formula	symmetry	case	method	remark	result
CuRh4(110) surface	I4/m, No. 87	t_film = 4.2 Å	rev-vdW-DF2	-	work function 4.98 eV
MnTlLi2Br6(100) surface	P-1, No. 2	t_film = 15.6 Å	LDA	doubtful: the cells may differ in a second way, such as a distortion that only some of them made, so their differences needn't come from the stated change	ionization energy 6.19 eV
Ni2MgP2	I4/mmm, No. 139	Ni-site Mn, 1 of 10 replaced	r²SCAN	-	substitution energy 0.46 eV
Cu4GaY3O8	C2/m, No. 12	-	SevenNet-l3i5 (machine-learned potential)	-	energy of formation -2.06 eV/atom
Ga2In2BAs5	I-4m2, No. 119	As-site Bi (next to 4 Ga), 1 of 25 replaced	r²SCAN	-	lattice constant a 3.985 Å; lattice constant c 29.26 Å; mean distance from the doped site to its 4 nearest neighbours 2.647 Å; change in volume per atom 1.425 %
VNb2Hf2C5	R-3m, No. 166	neutral Hf vacancy, relative to the pure elements, supercell of 40 atoms	HSE06	doubtful: it includes the strain energy of another functional's geometry	defect formation energy 8.27 eV
CoCuLaP2(100) surface	I-4m2, No. 119	t_film = 7.9 Å	PBEsol	-	theoretical band gap 0.00 eV
NbCu2	P6/mmm	(10-10) surface, 11.0 Å film	HSE06	-	density of states within about 0.2 eV of the Fermi level 0.417 states/eV per atom